Simulation summary

3R-tantalum(IV) selenide (R3m), at p = 4 GPa
functional: HISS
density of states within about 0.2 eV of the Fermi level: 0.596 states/eV per atom
mean Fermi velocity: 3.573 10⁵ m/s

Co₂NiSn₂ (P6̄m2)
functional: LDA
remark: not the ground state
density of states within about 0.2 eV of the Fermi level: 0.967 states/eV per atom
spin polarisation near the Fermi level: -46.98 %
largest spin moment on one atom: 0.897 μB

carborundum (P4₂/mnm), -3% strain applied along the [100] axis
functional: r2SCAN+D4
energy relative to the unstrained cell: 10.46 meV/atom
uniaxial stress, positive in tension: -10.14 GPa

antiperovskite OPbSr₃
functional: PBEsol
formation energy: -1.5 eV per atom

hexagonal Co2Ge (P63/mmc)
functional: WC
formation energy: -0.1 eV per atom

AlCr₂Mn₃ (P4/mmm), at p = 10 GPa
functional: WC
density of states within about 0.2 eV of the Fermi level: 0.659 states/eV per atom

ThCr2Si2-type Co₂ScSi₂
functional: HSE06
computed band gap: 0.0 eV

Au₂BaSe₂SnTe₂ (C2)
functional: MACE-MPA-0 (machine-learned potential)
lowest optical phonon at the zone centre (negative if imaginary): 24.54 cm⁻¹

Ga₃PSb₂ (P3m1)
functional: r2SCAN
remark: without LO-TO splitting
highest zone-center phonon: 345 cm⁻¹

Hf3ZrV4Ge4 (I4mm)
functional: PBEsol
longitudinal speed of sound in a polycrystal: 5.362 km/s
transverse speed of sound in a polycrystal: 2.924 km/s
elastic Debye temperature: 384.0 K

BaCaAu2 (P4/mmm)
functional: MS-B86bl
density of states within about 0.2 eV of the Fermi level: 0.717 states/eV per atom

BiO₈SbSc₂ (Immm)
functional: MACE-MPA-0 (machine-learned potential)
lowest optical phonon at the zone centre (negative if imaginary): 76.06 cm⁻¹

rhombohedral indium sesquioxide, (112̄0)-plane biaxial strain: +1.5%
functional: r2SCAN+D3(BJ)+SOC
energy relative to the unstrained cell: 4.390 meV/atom
mean in-plane stress, positive in tension: 3.638 GPa

BSTa (R3̄m)
functional: HSEsol
computed band gap: 0.0 eV

ordered IrNiGe₀.₅Si₀.₅ (P4mm)
functional: HSE06
formation energy: -0.4 eV per atom

Ga2AlAsSb2 (P3m1), +2.25% uniaxial strain along [0001]
functional: LAK
volume: 29 Å³ per atom

NiAs-type scandium monotelluride, +2% (112̄0) biaxial strain, out-of-plane dimension fixed
functional: LDA
density of states within about 0.2 eV of the Fermi level: 0.836 states/eV per atom
mean Fermi velocity: 3.044 10⁵ m/s
energy relative to the unstrained cell: 10.87 meV/atom
mean in-plane stress, positive in tension: 3.417 GPa

ordered CaAs₀.₂₅P₂.₇₅ (P1), (100)-plane biaxial strain: +1%
functional: PBEsol
remark: without LO-TO splitting
highest zone-center phonon: 452 cm⁻¹

AgK₂O₄Sb (I4̄), (001)-plane biaxial strain: -1%
functional: r2SCAN+SOC
energy relative to the unstrained cell: 0.799 meV/atom
mean in-plane stress, positive in tension: -0.670 GPa

AsNi₂ (P4/nmm)
functional: r2SCAN
volume: 12 Å³ per atom

Nb₂Se₆Sr (C2/m)
functional: PBEsol
formation energy: -0.8 eV per atom

HfMo3N4 (Pm-3m), on the lattice of HfTi3N4
functional: r2SCAN
density of states within about 0.2 eV of the Fermi level: 0.697 states/eV per atom

K4Ba4As3P (P-43m)
functional: PBEsol
volume: 38 Å³ per atom

I₄Li₂NaTl (Cmmm)
functional: DD-r2SCANH
computed band gap: 4.7 eV